When monoclinic AgHg₂O₂F in C2/m, no. 12 is calculated with r2SCAN+rVV10, the calculated band gap is 0.58 eV. When tetragonal ZrNb₃ in P4/mmm, no. 123 is calculated with r²SCAN, the calculated band gap is 0.00 eV. When Zr0.25Nb0.75 (alloy) is measured, the band gap is 0 eV (metallic, no gap). When triclinic W₃Te₂Br₂ in P-1, no. 2 is calculated with HSE06, the calculated band gap is 1.93 eV. When P2NH3S2 in Cm is calculated with r2SCAN+D4, the calculated band gap is 2.64 eV. When orthorhombic LiGaGe₂ in C222₁, no. 20 is calculated with HSE06, the calculated band gap is 0.48 eV. When LiAl(CO3)2 in C2/c is calculated with HSE06, the calculated band gap is 6.93 eV. When tetragonal scandium tantalate (ScTaO₄) in I-4m2, no. 119 is calculated with HSE06, the calculated band gap is 4.31 eV. When monoclinic yttrium niobate (YNbO₄) in P2/c, no. 13 is calculated with HSE06, the calculated band gap is 4.98 eV. In experiments on YNbO4 (C2/c), the optical gap is 4.1 eV (absorbance spectrum). We ran r2SCAN+rVV10 on triclinic AgTcCl₆ in P-1, no. 2 and found that its calculated band gap is 0.00 eV. When tetragonal CsAuS₂ in P4/mbm, no. 127 is calculated with HSE06, the calculated band gap is 2.04 eV. We ran PBE on LiInI4 in C2 and found that its calculated band gap is 2.53 eV. We ran HSE06 on MgSe in P42/mnm and found that its calculated band gap is 3.61 eV. As measured, MgSe (zinc blende, F-43m) has a band gap of 4.05 eV (300 K). We ran r²SCAN on orthorhombic LaPdAl₄ in Pmma, no. 51 and found that its calculated band gap is 0.00 eV. We ran HSE06 on tetragonal AuGaO₂ in I4₁/a, no. 88 and found that its calculated band gap is 0.85 eV. When triclinic Li₃MnFe₄O₈ in P1, no. 1 is calculated with r2SCAN+U, the calculated band gap is 1.72 eV. We ran r2SCAN+U on Sr5Co2Fe2O11 in Aea2 and found that its calculated band gap is 1.45 eV.